Calculated properties

V_O with added H near the a-SiO2/a-InGaZnO4 interface, 5.6 Å into the amorphous SiO2 from interface 1 / DFT-HSE06 (remark: one site in one model; a metastable level; the passivant doesn't stay bonded at the defect; its depth differs with its charge; this method missed its lab check) / transition level above valence band of amorphous InGaZnO4 (+2/+1): 1.06 eV
an O vacancy near the interface of amorphous Al2O3 on amorphous InGaZnO4, 6.6 Å into the amorphous InGaZnO4 from interface 2 / DFT-HSE06 (remark: one site in one model; the glass itself may hold the carrier; includes a wider rearrangement of the stack; a lower structure may be missing; this method missed its lab check) / transition level above valence band of amorphous InGaZnO4 (+2/0): 2.50 eV
H interstitial near the amorphous HfO2/amorphous InGaZnO4 interface, 5.4 Å into the amorphous InGaZnO4 from interface 2, bonded to 1 O at charge +1, bonded to 1 O at charge -1 / HISS (remark: one site in one model; one charge is only metastable; the H stays a proton, with its electrons on the stack's own atoms; its depth differs with its charge; the same calculation in HSE06 missed its lab check) / transition level above valence band of amorphous InGaZnO4 (+1/0): 4.57 eV